Computed values

Formula; Case; Functional; Remark; Harmonic Gibbs free energy of adsorption at 10 Pa and 200 °C [eV]; Harmonic Gibbs free energy of adsorption at 10 Pa and 300 °C [eV]; Harmonic Gibbs free energy of adsorption at 10 Pa and 400 °C [eV]
Al(CH3CH(CH2)CH3)3 on Al-terminated Al3Ti(110); -; optB88-vdW//rev-vdW-DF2; the same calculation in rev-vdW-DF2 missed its lab check on binding energies; 0.30; 0.61; 0.91
Ir(MeCp)(cod) adsorbed on Ir(111); cod: 1,5-cyclooctadiene; optB88-vdW//rev-vdW-DF2; the same calculation in rev-vdW-DF2 missed its lab check on binding energies; -0.03; 0.26; 0.55
MoOI2* on Mo(111); -; RPBE//rev-vdW-DF2; "the same calculation in rev-vdW-DF2 missed its lab check on binding energies; a bond is so stretched that an adsorbate may be little more than its pieces"; -3.86; -3.55; -3.25
HI(ads) on CoSi2(111) with Si termination; -; r2SCAN+rVV10//rev-vdW-DF2; "the same calculation in rev-vdW-DF2 missed its lab check on binding energies; some starts fell apart, so it may be short-lived"; 0.77; 0.98; 1.18
CH3CH(CH3)NC(CH3)NC(CH3)CH3 adsorbed on Ni-terminated δ-Ni2Si(100) (axes b < a < c); -; r2SCAN+rVV10//rev-vdW-DF2; the same calculation in rev-vdW-DF2 missed its lab check on binding energies; -1.23; -0.90; -0.58
CH3 on Al/Sc-terminated Al3Sc(111); -; r2SCAN+rVV10//rev-vdW-DF2; the same calculation in rev-vdW-DF2 missed its lab check on binding energies; -0.83; -0.60; -0.36
NO adsorbed on Si-terminated tetragonal MoSi2(112); -; RPBE//rev-vdW-DF2; "the same calculation in rev-vdW-DF2 missed its lab check on binding energies; the surface itself rearranges"; -0.46; -0.20; 0.06
CH3NH2 on Al/Rh-terminated RhAl(110); -; optB88-vdW//rev-vdW-DF2; the same calculation in rev-vdW-DF2 missed its lab check on binding energies; 0.13; 0.38; 0.62
Ru(C2H5)Cp(CO)2 adsorbed on Ru(10-11); -; optB88-vdW//rev-vdW-DF2; "the same calculation in rev-vdW-DF2 missed its lab check on binding energies; some starts fell apart, so it may be short-lived"; -1.65; -1.33; -1.01
NbI5(ads) on NbSi2(10-12) with Si termination; -; rev-vdW-DF2; "this method missed its lab check on binding energies; some starts fell apart, so it may be short-lived"; -2.08; -1.79; -1.50
MoOCl2 adsorbed on Si-terminated Mo5Si3(110); -; optB88-vdW//rev-vdW-DF2; the same calculation in rev-vdW-DF2 missed its lab check on binding energies; -2.34; -2.02; -1.71
CH3C(CH2)CH3 on Al/Co-terminated CoAl(110); -; rev-vdW-DF2; this method missed its lab check on binding energies; 0.11; 0.39; 0.66